First-principles data

When an O atom (neighbours Ga at 1.83 Å (which has 4 O), Ga at 1.89 Å (4 O), In at 2.20 Å (6 O)) in underdense amorphous InGaZnO4 of density 5.53 g/cm³ (defect-free, quenched sample 5) is calculated with r²SCAN (remark: not checked against measurements; a learned potential made the glass), the ΔEB(O 1s, initial state) with respect to the pristine-film O average is 0.02 eV.
We ran RPBE//PBE0-D3(BJ) on the gas-phase reaction CH3CHNC(CH3)NC(CH2)CH3 → CH3CHNC(CH3)NH + CH2CCH2 (remark: not checked against measurements) and found that its 298 K enthalpy of reaction is 101.1 kJ/mol.
We ran r2SCAN+rVV10//rev-vdW-DF2 on the reaction MoCl2* + H* → MoCl* + HCl* on Mo/Si-terminated tetragonal MoSi2(110) (remark: this method puts whole depositions too far uphill) and found that its energy change of the surface reaction, each species adsorbed on its own is 2.05 eV.
We ran ωB97X-D3(BJ) on gaseous BCl(OH) (name: chloro(hydroxo)boron) and found that its vibrational zero-point energy is 0.493 eV.
When the reaction SiCl2SiCl3* → SiCl3* + SiCl2* on Si-terminated C54-TiSi2(111) precovered with 8.8 Si per nm² (1.36 nm² cell) is calculated with harmonic transition-state theory on optB88-vdW//rev-vdW-DF2 (remark: the same calculation in rev-vdW-DF2 missed its lab check on clean surfaces' barriers; the barrier may be too high, as the path starts above the reactants' lowest state), the log10 of the forward rate constant in s⁻¹ at 200 °C is 1.5, the log10 of the forward rate constant in s⁻¹ at 300 °C is 3.5, the log10 of the forward rate constant in s⁻¹ at 400 °C is 4.9 and the log10 of the reverse reaction rate per site in s⁻¹ at unit coverages and 300 °C is 1.9.
When the Br⁻ + Ni channel in DEA to gaseous NiBr is calculated with r2SCAN-D4//ωB97X-D3(BJ) (remark: not checked against measurements; an electronic state is unsure), the 0 K thermochemical limit for the reaction is 0.01 eV.
We ran rev-vdW-DF2 on the reaction Al(C2H5)2(EtCp)* → Al(C2H5)2* + (EtCp)* on Al/Co-terminated CoAl(110) (remark: this method puts whole depositions too far uphill) and found that its energy change of the surface reaction, each species adsorbed on its own is 0.14 eV.
We ran r2SCAN molecular dynamics on the recoil ejection of O from the surface of bare α-quartz SiO2(0001), closed by siloxane bridges (kick 50° from the outward normal at a random open azimuth to the O atom, which has 2 O-Si bonds to the surface and is outermost, 1.44 nm² cell at 0 K, one trajectory after a recoil of 12.07 eV) and found that its height gained by the oxygen atom after 6.94 fs is 0.51 Å, its height gained by the oxygen atom after 17.83 fs is 1.05 Å, its height gained by the oxygen atom after 35.72 fs is 1.56 Å, its height gained by the oxygen atom after 53.55 fs is 2.04 Å and its height gained by the oxygen atom after 71.55 fs is 2.50 Å.
When wz-AlN:Mg,Zr with 8.33% Mg and 8.33% Zr as percentages of all cation sites ((0001) film at -3% biaxial strain, one quasi-random Al40Mg4Zr4N48 cell, single domain) is calculated with r²SCAN (remark: not checked against measurements), the elastic stiffness coefficient c11 (Voigt notation) is 397 GPa, the elastic stiffness coefficient c12 (Voigt notation) is 177 GPa, the elastic stiffness coefficient c13 (Voigt notation) is 120 GPa, the elastic stiffness coefficient c33 (Voigt notation) is 384 GPa and the elastic stiffness coefficient c44 (Voigt notation) is 90 GPa.
We ran r2SCAN+rVV10 on rutile TiO2 with 2 Al for Ti and 1 O vacancy in 16 formula units (lowest arrangement found, (100) film at +1% biaxial strain, space group P1) (remark: not checked against measurements; the rutile cell can't hold a distortion that may lower it) and found that its ΔE_strain relative to the unstrained structure is 6.3 meV per formula unit and its mean in-plane stress σ∥ (tension positive) is 3.2 GPa.
We ran r2SCAN (VASP) on Fe_i at the (111) ESF in germanium (Ge) (Fd-3m, #227) (charge 0, relative to its lowest site in the bulk) (remark: not checked against measurements; the reference site may not be converged) and found that its segregation energy at a site with 6 germanium neighbours, 11.5 Å from the fault centre is 0.149 eV.
When the fragmentation of gaseous GeH3(NiPr2) into GeH3 and NiPr2⁻ upon electron capture is calculated with PBE0-D3(BJ)//ωB97X-D3(BJ) (remark: not checked against measurements), the 0 K thermochemical limit for the reaction is 2.16 eV.
When the reaction Ta(NtBu)(NMe2)3 → C10H26N4Ta* + H* (by C-H scission; Ta(NtBu)(NMe2)3 = (tert-butylimido)tris(dimethylamido)tantalum) on W(110) (clean surface) (1.13 nm² cell) is calculated with optB88-vdW//r2SCAN+rVV10 (remark: r2SCAN+rVV10 missed its lab check on barriers), the barrier height measured from the adsorbed state is 0.74 eV and the ETS − E(separated reactants) is -3.26 eV.
When the reaction [C5H7O2]* + Ru(cymene)(chd) → [C5H7O2]Ru(cymene)* + chd (Ru(cymene)(chd) = (1,3-cyclohexadiene)(p-cymene)ruthenium) at a full inhibitor layer of acetylacetone (enol) (bound by Hacac + NH2* → C5H7O2* + NH3; 3.4 per nm²), less one molecule per cell, on amorphous Si3N4 with 4.3×10¹⁴ cm⁻² NH2 and 4.3×10¹⁴ cm⁻² NH (1.16 nm² cell) is calculated with r2SCAN+rVV10 (remark: not checked against measurements; a spectator ligand has slipped on or left its metal; its edge-sharing tetrahedra may be unusually reactive; one patch of a glass that a learned potential made; the slab has a lower form), the reaction energy to the fully separated products, referenced to the separated reactants is 2.12 eV.
We ran r2SCAN on HSE06 geometries on a missing silicon atom (VSi) in zinc blende SiGe (an ordered alloy, charge -3, spin 1/2, about C2v symmetry, nucleus: Ge with 4 Si at 2.40 to 2.41 Å, 4.16 Å from the atom with the most spin, mean of 4 alike) and found that its Voronoi spin population of the atom is 0.017 electrons.
When a parallel bilayer of CdBr2 on InSe midway between AbbA BcA and AbbA CaB stacking (sites lettered from the bottom, anions in capitals, strained to a common lattice) is calculated with optB86b-vdW (remark: not checked against measurements), the potential step (top vacuum minus bottom vacuum) is 61.3 mV.
When an isolated pair of neutral Rh and Au atoms (lowest electronic state found, head-on collision, by centre-of-mass energy) is calculated with scalar-relativistic ωB97M-V (remark: not checked against measurements), the closest-approach distance at 1000 eV is 0.741 Å and the closest-approach distance at 3000 eV is 0.545 Å.
When the reaction Ru(Me-amd)2* → Ru(CH3NC(CH3)NCH2)(Me-amd)* + H* on Al-terminated RuAl(100) (Me-amd: N,N'-dimethylacetamidinate) is calculated with optB88-vdW//rev-vdW-DF2 (remark: the same calculation in rev-vdW-DF2 missed its lab check; the barrier may be too low, as DFT didn't follow the whole path), the energy barrier for the surface reaction from the adsorbed initial state is 1.37 eV.
When an ordered monolayer of the thiol C18H38S (R-SH → RS* + H*, R = octadecyl, H* on a surface anion) on unfunctionalized AlN(10-10) is calculated with rev-vdW-DF2 (remark: not checked against measurements; a small difference, which magnifies errors), the energy change per molecule added on taking the packing density from 2.59 to 3.24 per nm² (negative if energy is released) is -4.3 eV and the energy change per molecule added on taking the packing density from 3.24 to 4.32 per nm² (negative if energy is released) is -4.3 eV.
When the first transition state in the aqueous cleavage of the Si-N bond of Si(NHSiH3)3-NH2 (a cluster model of silicon nitride) by water (helped by acetic acid) (3 further explicit waters, etchant at 1 mol/L, associative path; at this point: Si-O forms) is calculated with ωB97M-V/SMD//B3LYP-D4, the Si-N Wiberg bond order (bond to the leaving group) is 0.49, the q_IAO(central Si) is 1.73 e, the leaving N atom charge (IAO) is -0.77 e and the bond order (Wiberg) of the nascent Si–O bond is 0.21.
When a C atom (bonded to H and 2 N) of intact adsorbed imidazole on Cl-covered Si(100)-p(2×1) with all dimers doubly occupied (one Cl per dimer Si) (coverage 0.85 per nm²) is calculated with r2SCAN+rVV10 (remark: a bond of the surface opens), the d(C–H) is 1.08 Å, the d(C–N) is 1.33 Å and the perpendicular height above the outermost heavy atom of the adsorbate-free substrate is 0.1 Å.
When a Zn atom (bonded to 4 O; 3.63 Å from the defect) at an O vacancy (charge +2; the missing O was bonded to 1 In and 3 Zn; nearest metals Zn at 1.9 Å, Zn at 2.1 Å, In at 2.2 Å, Zn at 2.5 Å and Zn at 3.6 Å) in amorphous In-Ga-Zn oxide (In:Ga:Zn = 1:1:4) is calculated with r²SCAN (remark: not checked against measurements; a learned potential made the glass; without the cell's charged background, about 0.2 eV higher per unit of positive charge; with the core hole its sign may differ), the ΔEB(Zn 1s, initial state) with respect to the pristine-film Zn average is 0.44 eV and the initial-state zinc 1s core-electron binding energy minus that of the same atom without the defect is 0.00 eV.
When the 4-cation-layer free-standing (111) slab of cubic P-43m HfO2 (bare, held to its symmetry) is calculated with r2SCAN on r2SCAN+rVV10 geometries (remark: not checked against measurements; keeps its phase only while its symmetry is held), the surface energy (mean of both faces) is 1.24 J/m², the ΔE vs. bulk monoclinic (P21/c) is 604.3 meV per cation and the magnitude of the vacuum potential step across the slab is 0.05 eV.
We ran r2SCAN+rVV10 on a surface Mo atom (bonded to 10 Mo, and to Si of the adsorbate; 0.1 Å below the adsorbate-free surface's top heavy atom) beside reacted Si2Cl6 (split into 2 × ClSi (on Mo) and 4 × Cl (on Mo)) on bare Mo(110) slab (coverage 0.89 per nm²) (remark: other products may be lower) and found that its minimum Mo–Mo bond length is 2.60 Å, its maximum Mo–Mo bond length is 3.17 Å and its length of the Mo-Si bond to the adsorbed species is 2.43 Å.
When the band of the C-H stretch of CH bonded to two C (4 modes per cell) at the reacting site after the step aniline → NHPh* + H* (aniline dissociates at a bond to H) on bare copper (111) substrate (0.9 nm² cell) is calculated with GGA-PBEsol (remark: not checked against measurements; the product may have lower forms), the IR intensity per cell with the field normal to the surface is 1.0 km/mol.
When anatase TiO2 with 4 Sn for Ti in 8 formula units (one quasi-random cell, stress-free) is calculated with r2SCAN+rVV10 (remark: this method missed its lab check; these methods wrongly put other TiO2 phases below rutile), the energy difference ΔE relative to the rutile structure is 142.2 meV per formula unit.
When the reaction Ru(cymene)* → Ru* + cymene* on Ru(10-15) (cymene: p-cymene) is calculated with rev-vdW-DF2 (remark: DFT didn't follow the whole path; an earlier saddle may be higher), the ruthenium-carbon distance in the activated complex (bond being broken) is 3.70 Å, the abs(ν_imag) at the TS, rigid slab is 48 cm-1, the net Bader charge of the adsorbate at the transition state is -0.24 e and the change in forward activation energy on including zero-point energy is -0.04 eV.
We ran r²SCAN on wz-AlN with a cation-site Gd concentration of 16.7% ((0001) film at 0% biaxial strain, one quasi-random Al40Gd8N48 cell) (remark: not checked against measurements) and found that its cell length a is 3.232 Å and its lattice constant c is 5.114 Å.
We ran r²SCAN on oxygen-site nitrogen (NO) in hafnium silicate (HfSiO4) (I41/amd, #141) (charge -1) (remark: such values missed their lab check; the frozen core may make Si's shifts 10 to 20% too large) and found that its Si 2p binding energy shift relative to defect-free bulk in the initial-state approximation (single atom 1.6 Å from the defect centre) is -1.06 eV and its Si 2p binding energy shift relative to defect-free bulk in the initial-state approximation (single atom 3.3 Å from the defect centre) is -0.32 eV.
We ran ωB97M-V//ωB97X-D3(BJ) on the gas-phase dissociative ionization e⁻ + Ga(iPr)3 → Ga(iPr)2 + iPr⁺ + 2 e⁻ (remark: not checked against measurements) and found that its 0 K thermochemical limit for the reaction is 10.00 eV.
We ran r²SCAN on RuSi (Pm-3m) (in tension along [110], other stresses relaxed) and found that its E_strain at tensile strain ε = 1% is 0.9 meV atom⁻¹, its E_strain at tensile strain ε = 2.5% is 5.7 meV atom⁻¹ and its E_strain at tensile strain ε = 5% is 23.3 meV atom⁻¹.
When the removal of one surface atom as H2O(g) on rearranged model of OH-containing a-Al2O3 with HF adsorbed at an areal density of 5.4 nm⁻² (1.11 nm² cell) is calculated with r2SCAN+rVV10 (remark: not checked against measurements; a rebuilt layer, which a real surface needn't reach; an upper bound; one patch of a glass that a learned potential made), the lowest removal energy found among the sites, with any ligands supplied by the surface is 1.02 eV.